Within RPBE//rev-vdW-DF2, the reaction MoOF4* → MoOF3* + F* on Mo(110) precovered with 3.6 C2H5 per nm² (1.12 nm² cell) (remark: the layer rearranges into a higher form than its reference, and a lower one may exist; it may split as it lands; the barrier may be too high, as the path starts above the reactants' lowest state) is found to have a transition-state energy relative to the adsorbed reactant of 0.44 eV.
Within r²SCAN+rVV10//rev-vdW-DF2, the decomposition of surface-bound C$_2$H$_6$ to surface-bound C$_2$H$_5$ and hydrogen adatom on Rh(100) (remark: the same calculation in rev-vdW-DF2 missed its lab check) is found to have a transition-state energy relative to the adsorbed reactant of 0.39 eV and an E$_{TS}$ relative to the gas-phase reactant of -0.04 eV.
Within RPBE//rev-vdW-DF2, the reaction HCHO* → HCO* + H* on Ir(111) precovered with 1.9 (Cp) per nm² (1.61 nm² cell) (remark: the layer has a lower arrangement that the search missed; the saddle is mainly another motion than the bond's breaking) is found to have a transition-state energy relative to the adsorbed reactant of 0.06 eV and an activation barrier for the back reaction starting from separately adsorbed products of 0.70 eV.
the reaction Ru(chd)(CO)* → Ru(chd)* + CO* on Ru(10-11) (chd: 1,3-cyclohexadiene) was studied in RPBE//rev-vdW-DF2 (remark: an adsorbate's ring lies on the surface, and has nearly left its metal; the barrier may be far too high, as the path may not begin at the reactant's lowest pose), where its transition-state energy relative to the adsorbed reactant equals 0.36 eV.
*CH$_3$CH(CH$_3$)CH$_3$ → *CH$_3$C(CH$_3$)CH$_3$ + *H on the Al/Ru-terminated RuAl(110) facet was studied in r²SCAN+rVV10//rev-vdW-DF2 (remark: the same calculation in rev-vdW-DF2 missed its lab check; the slab's lower magnetic state isn't used), where its transition-state energy relative to the adsorbed reactant equals 0.86 eV and its E$_{TS}$ relative to the gas-phase reactant equals 0.21 eV.